DFT results

atomic Co adsorbed on Co/Si-terminated CoSi(100) precovered with 13.7 Si per nm², cell cross-section 1.17 nm^2; RPBE//rev-vdW-DF2 (remark: the same calculation in rev-vdW-DF2 missed its lab check on clean surfaces); formation energy referenced to solid Co: -0.27 eV; ΔE_ads relative to the clean surface (positive = weaker adsorption): -1.23 eV
a-InGaZnO (In:Ga:Zn = 10:1:1), Ga atom (neighbours O at 1.80, 1.83 and 1.87 Å; nearest metal Zn at 3.13 Å; 1.9 Å from the defect) with the most spin in its sphere at an O vacancy (charge +1; the missing O was bonded to 3 In and 1 Ga; nearest metals Ga at 1.9 Å, In at 2.3 Å, In at 2.5 Å, In at 2.8 Å and In at 3.5 Å); LAK on r2SCAN geometries (remark: not checked against measurements; a learned potential made the glass; the isotropic part lacks core polarization; this form is never the stable one in HSE06); A_iso(⁶⁹Ga): 1341 MHz; principal ⁶⁹Ga hyperfine coupling constant of smallest magnitude: 1276 MHz; ⁶⁹Ga hyperfine coupling Ayy (intermediate-magnitude principal value): 1277 MHz; principal value of A(⁶⁹Ga) with the largest magnitude: 1469 MHz
(103)-oriented Al3Ti surface in I4/mmm, outer planes as cut: Al/Al/Ti/Al at depths of 0.0/0.6/1.1/1.7 Å, axes: 3.8 × 3.8 × 8.6 Å; RPBE//rev-vdW-DF2 (remark: not checked against measurements); γ_surf (at mid-range chemical potentials): 1.62 J m⁻²
gas-phase reaction SiH2(CH3)2 → Si(CH3)2 + H2; r2SCAN-D4//PBE0-D3(BJ) (remark: the same calculation in ωB97M-V missed its lab check on main-group barriers); single-step activation enthalpy at 298 K: 260.4 kJ mol⁻¹
(21-32) twin in WC-type MoP; PBEsol (remark: not checked against measurements); GB energy: 1.975 J m⁻²
cyclo-SiSiSi adsorption structure on Ru(0001); rev-vdW-DF2 (remark: this method missed its lab check; an adsorbate's atoms are at most weakly bonded to each other); formation energy (reference species: SiH4(g), H2(g)): -3.75 eV
hydrogen-passivated (2×1) reconstruction of the germanium (001) surface, outside the reaction site, reaction Si2H6(g) → Si2H5* + H* (dissociative adsorption) at the two atoms of one dimer (bare Ge and bare Ge), periodic surface cell, 2.56 nm²; transition-state theory on RPBE//r2SCAN+rVV10 (remark: r2SCAN+rVV10 missed its lab check on barriers); decadic logarithm of the rate per available site in 1/s, from the gas phase over the barrier, at 1 Torr and 300 °C: -4.6; decadic logarithm of the rate per available site in 1/s, from the gas phase over the barrier, at 1 Torr and 400 °C: -3.7; decadic logarithm of the rate per available site in 1/s, from the gas phase over the barrier, at 1 Torr and 500 °C: -2.9
SiO* → O* + Si* on Ni/Si-terminated NiSi(111); rev-vdW-DF2 (remark: not checked against measurements); reaction energy with each species adsorbed separately: -0.16 eV
deprotonation of [HfCl3(OH)(H2O)2] to [HfCl3(OH)2(H2O)]⁻ and H⁺ in aqueous solution; ωB97M-V/C-PCM//B3LYP-D4 with no outer waters and a literature proton hydration energy (remark: the same calculation in ωB97M-V/SMD missed its lab check); acid ionization constant (pK_a) at 25 °C: -2.6
LuSi in Cmcm, silicon monovacancy; PBEsol + transition-state theory with r2SCAN vibrations (remark: the same calculation in r2SCAN missed its lab check on diffusion in compounds; a lower path may exist); lg D of the migrating defect in the [100] direction (a axis), D in cm² s⁻¹, 300 °C: -37.0
the aqueous cleavage of the Si-O bond of Si(OSiH3)F2-OSiH3 (a cluster model of SiO2) by HF with acetic acid, 3 further explicit waters, etchant at 1 mol/L, its parts already together, associative path; ωB97M-V/SMD//B3LYP-D4 (remark: this method missed its lab check); G_rel of the reactant complex (RC) at 25 °C, with the infinitely separated reactants set to zero: 26.7 kJ mol⁻¹; ΔG_TS1 relative to the sum of the isolated reactants (Si–F bond making, T = 25 °C): 36.1 kJ mol⁻¹; free energy of the adduct intermediate relative to the isolated reactants at 25 °C: 11.2 kJ mol⁻¹; ΔG of the product complex vs. separated reactants (25 °C): 35.7 kJ mol⁻¹
Si-I, tin-copper pair (Sn_Si–Cu_i), charge +1, atom: Si with 3 Si at 2.34 to 2.37 Å, 1 Cu at 2.47 Å and 1 Sn at 2.59 Å, 2.5 Å from the defect; r2SCAN ΔSCF (remark: such values missed their lab check; one k-point can split like atoms by about 0.3 eV; the frozen core may make Si's shifts 10 to 20% too large); Si 2p core-level shift (CLS) referenced to the ideal bulk crystal: 0.36 eV; Si 2p initial-state CLS vs. defect-free bulk: 0.44 eV; final-state term of the Si 2p CLS (referenced to the defect-free bulk): -0.08 eV
sinoite (Si2ON2), palladium in an interstitial position; r2SCAN (remark: the spin is unsure; a lower state may be missing); number of unpaired spins in charge state +1: 1; number of unpaired spins in charge state 0: 0.0; number of unpaired spins in charge state -2: 0.0; μ_Pd in the PAW sphere at defect charge state q = +1: 0.75 μ_B
(101) face of alpha-cristobalite SiO2 carrying 4.9 hydroxyls per square nanometre as single silanols, F atom (bonded to Ta; F-Ta 1.84 Å) of intact adsorbed TaF5, 0.61 nm⁻² coverage; r2SCAN+rVV10; vertical position with respect to the top non-H surface atom prior to adsorption: 3.8 Å
Pd2Si in P-62m, palladium monovacancy, Pd(3f) site; PBEsol + dilute-defect thermodynamics (remark: not checked against measurements; the crystal distorts easily, so it may depend on the cell; may depend on the cell's size); effective E_f of the defect in stoichiometric material at low T: 1.15 eV
RuAl in Pm-3m, boron displaced off-center from the ruthenium lattice site; PBEsol (remark: not checked against measurements); formation energy relative to the most stable B site in the extreme Ru-rich limit, where a native defect has zero formation energy: 2.61 eV; formation energy relative to the most stable B site in the extreme Al-rich limit, where a native defect has zero formation energy: 0.89 eV; formation energy relative to the most stable B site, at the midpoint of the chemical potential range: 1.48 eV
an isolated pair of neutral Rh and Te atoms, lowest electronic state found; scalar-relativistic r2SCAN; highest occupied one-electron energy level at an internuclear separation of 1.4 Å: -4.95 eV; highest occupied one-electron energy level at an internuclear separation of 1.5 Å: -4.76 eV; highest occupied one-electron energy level at an internuclear separation of 1.6 Å: -4.72 eV; highest occupied one-electron energy level at an internuclear separation of 1.8 Å: -4.82 eV; highest occupied one-electron energy level at an internuclear separation of 2 Å: -5.16 eV; highest occupied one-electron energy level at an internuclear separation of 2.2 Å: -5.14 eV
(110)-oriented ZrSi2 surface in Cmcm, outer planes as cut: Si/Si/Si/Zr at depths of 0.0/0.4/1.1/1.6 Å, axes: 3.7 × 14.8 × 3.7 Å; RPBE//rev-vdW-DF2 (remark: not checked against measurements); γ_surf (at mid-range chemical potentials): 1.45 J m⁻²
Cl⁻ + Sc channel in DEA to gaseous ScCl; r2SCAN-D4//ωB97X-D3(BJ) (remark: not checked against measurements; a ground state's spin is unsure); Eth (thermochemical, 0 K): 1.38 eV
the aqueous equilibrium [VO2(H2O)4]⁺ + C4H6O6 ⇌ [VO2(C4H6O6)(H2O)3]⁺ + H2O, ligand, in any protonation state: L-tartrate; PBE0-D3(BJ)/SMD//B3LYP-D4 with 12 explicit outer waters (remark: not checked against measurements, and ωB97M-V/SMD's mean absolute error on binding constants is 1.8 log units); decadic logarithm of Keq at 25 °C: -1.8
vacancy-compensated In-doped Pca2₁ ZrO2, In on 6.25% of cation sites and vacancies on 1.56% of O sites, Zr30In2O63 SQS (one configuration), (111) film, in-plane strain +2% biaxial, single domain, long axis labelled 1, polarization axis labelled 3 with its sense taken from the fluorite parent; PBEsol (remark: not checked against measurements); elastic modulus C11: 279 GPa; elastic modulus C22: 345 GPa; elastic modulus C33: 350 GPa; elastic modulus C23: 113 GPa; elastic modulus C13: 83 GPa; elastic modulus C12: 104 GPa
non-crystalline In-Ga oxide of metal composition In:Ga = 3:1, O atom (bonded to 2 In and 1 Ga; 2.78 Å from the defect) at interstitial H (charge +1; as a hydroxyl; nearest metals In at 2.5 Å, In at 2.7 Å, In at 2.7 Å, In at 2.9 Å and In at 3.0 Å); HSE06 on r2SCAN geometries (remark: such values missed their lab check; a learned potential made the glass; includes a lasting rearrangement of the glass); C_Q (e²qQ/h) of ¹⁷O: 5.34 MHz
polar orthorhombic (Pca21) ZrO2 with Sr on 3.12% of the cation sites and Ta on 6.25% of the cation sites, stress-free, one quasi-random Zr29Ta2SrO64 cell; PBEsol (remark: not checked against measurements); BH: 200 GPa; GH: 100 GPa
fourth transition state in the aqueous cleavage of the Si-Sn bond of SiF3-SnH3 (a cluster model of SiGeSn) by F⁻, 3 further explicit waters, etchant at 1 mol/L, associative path; at this point: 2 H transfers; B3LYP-D4/C-PCM; length of the Si–Sn bond to the leaving group: 5.333 Å; magnitude of the unstable-mode frequency: 1278 cm^-1